First-principles data

NaInSe2 (No. 166)
functional: HSE06@PBE
calculated band gap Eg: 1.78 eV

ordered Sn0.5Ge0.5S0.5Se0.5 (No. 160), +3% isotropic strain within the (0001) plane
functional: HSE06
calculated band gap Eg: 0.35 eV

wurtzite SiGe (P63mc), +1.2% biaxial strain in the (0001) plane
functional: PBE
calculated band gap Eg: 0.16 eV
experimental value: Si0.5Ge0.5 (alloy, amorphous): optical gap 1.43 eV (film, hydrogenated a-Si,Ge:H, about 50 at.% Ge, magnetron sputtered, Tauc plot)

Ga2AlP2Sb (No. 8)
functional: HSE06@PBE
calculated band gap Eg: 1.43 eV